r2SCAN gives an In atom (bonded to 5 O; 2.88 Å from the defect) at an O vacancy holding two H (charge 0; as two H on metals; the missing O was bonded to 3 In; nearest metals In at 1.8 Å, In at 2.3 Å, In at 2.4 Å, In at 3.1 Å and In at 3.3 Å) in amorphous In-Zn oxide (In:Zn = 5:1) (remark: such values missed their lab check, which had only other elements; a learned potential made the glass) an indium-115 quadrupolar coupling C_Q of -249 MHz and a quadrupolar asymmetry of 0.75.
LAK on r²SCAN geometries predicts that an In atom (bonded to 5 O; 2.88 Å from the defect) at an O vacancy holding two H (charge +2; as one H on metal and a hydroxyl; the missing O was bonded to 2 In and 2 Zn; nearest metals Zn at 2.2 Å, In at 2.2 Å, Zn at 2.3 Å, In at 2.6 Å and In at 2.9 Å) in a-In-Zn-O (cation ratio In:Zn = 2:1) (remark: such values missed their lab check, which had only other elements; a learned potential made the glass; includes a lasting rearrangement of the glass) has an indium-115 quadrupolar coupling C_Q of -291 MHz.
HSE06 on r²SCAN geometries predicts that an In atom (bonded to 5 O; 3.89 Å from the defect) at an O vacancy (charge +2; the missing O was bonded to 2 In and 1 Ga; nearest metals Ga at 2.0 Å, In at 2.2 Å, In at 2.6 Å, In at 3.0 Å and Ga at 3.4 Å) in a-In-Ga-O (cation ratio In:Ga = 2:1) (remark: such values missed their lab check, which had only other elements; a learned potential made the glass) has an indium-115 quadrupolar coupling C_Q of -154 MHz.
HSE06 on r²SCAN geometries predicts that an In atom (bonded to 6 O; to 5 O without the defect; 3.19 Å from the defect) at interstitial H (charge -1; as a hydroxyl; nearest metals Zn at 2.4 Å, Zn at 2.4 Å, Zn at 2.6 Å, Zn at 2.8 Å and In at 2.9 Å) in amorphous In-Zn oxide (In:Zn = 1:5) (remark: such values missed their lab check, which had only other elements; a learned potential made the glass; it may ionize in a larger cell; metals trap two of the electrons, and in HSE06 such forms are almost never as stable as charge +1; the sign means little, as η is near 1) has an indium-115 quadrupolar coupling C_Q of -311 MHz.
HSE06 on r²SCAN geometries predicts that an In atom (bonded to 6 O; 3.97 Å from the defect) at an O vacancy holding one H (charge -1; as H on metal; the missing O was bonded to 1 In, 1 Ga and 1 Zn; nearest metals In at 1.9 Å, Ga at 2.0 Å, Zn at 2.4 Å, In at 2.5 Å and Ga at 3.0 Å) in amorphous phase of In-Ga-Zn-O with 3:2:1 cation stoichiometry (remark: such values missed their lab check, which had only other elements; a learned potential made the glass; it may ionize in a larger cell; metals trap two of the electrons, and in HSE06 such forms are almost never as stable as charge +1; includes a lasting rearrangement of the glass; the sign means little, as η is near 1) has an indium-115 quadrupolar coupling C_Q of -219 MHz.
LAK on r²SCAN geometries predicts that an In atom (bonded to 6 O; to 5 O without the defect; 2.80 Å from the defect) at interstitial H (charge -1; as a hydroxyl; nearest metals Ga at 2.3 Å, In at 2.7 Å, In at 2.8 Å, In at 2.9 Å and In at 3.1 Å) in a-In-Ga-O (cation ratio In:Ga = 3:1) (remark: such values missed their lab check, which had only other elements; a learned potential made the glass; metals trap two of the electrons, and in HSE06 such forms are almost never as stable as charge +1; includes a lasting rearrangement of the glass) has an indium-115 quadrupolar coupling C_Q of 148 MHz.
LAK on r²SCAN geometries gives an In atom (bonded to 6 O; 3.78 Å from the defect) at an O vacancy holding one H (charge -1; as H on metal; the missing O was bonded to 4 In; nearest metals In at 2.0 Å, In at 2.4 Å, Zn at 2.6 Å, In at 2.8 Å and In at 2.8 Å) in amorphous phase of In-Ga-Zn-O with 10:1:1 cation stoichiometry (remark: such values missed their lab check, which had only other elements; a learned potential made the glass; it may ionize in a larger cell; metals trap two of the electrons, and in HSE06 such forms are almost never as stable as charge +1; includes a lasting rearrangement of the glass) an indium-115 quadrupolar coupling C_Q of 241 MHz.
LAK on r²SCAN geometries predicts that an In atom (bonded to 6 O; 3.94 Å from the defect) at interstitial H (charge +1; as a hydroxyl; nearest metals Zn at 2.3 Å, Ga at 2.5 Å, In at 2.6 Å, In at 3.4 Å and In at 3.4 Å) in amorphous In-Ga-Zn oxide (In:Ga:Zn = 4:1:1) (remark: such values missed their lab check, which had only other elements; a learned potential made the glass; includes a lasting rearrangement of the glass) has an indium-115 quadrupolar coupling C_Q of -228 MHz.
HSE06 on r²SCAN geometries gives an In atom (bonded to 6 O; 3.44 Å from the defect) at an O vacancy holding one H (charge +1; as H on metal; the missing O was bonded to 3 In; nearest metals In at 2.1 Å, In at 2.2 Å, In at 2.3 Å, In at 3.1 Å and In at 3.2 Å) in amorphous In2O3 (a-In2O3) (remark: such values missed their lab check, which had only other elements; a learned potential made the glass) an indium-115 quadrupolar coupling C_Q of -215 MHz.
r2SCAN predicts that an In atom (bonded to 6 O; 3.97 Å from the defect) at an O vacancy holding one H (charge +1; as H on metal; the missing O was bonded to 2 In and 1 Ga; nearest metals In at 2.1 Å, In at 2.3 Å, Ga at 2.7 Å, Zn at 3.0 Å and Ga at 3.2 Å) in amorphous phase of In-Ga-Zn-O with 2:1:3 cation stoichiometry (remark: such values missed their lab check, which had only other elements; a learned potential made the glass; includes a lasting rearrangement of the glass) has an indium-115 quadrupolar coupling C_Q of 360 MHz and a quadrupolar asymmetry of 0.62.
LAK on r²SCAN geometries predicts that an In atom (bonded to 6 O at 2.05 to 2.40 Å) in amorphous phase of In-Ga-Zn-O with 3:1:1 cation stoichiometry (defect-free, melt-quenched sample 6) (remark: such values missed their lab check, which had only other elements; a learned potential made the glass) has an indium-115 quadrupolar coupling C_Q of -205 MHz.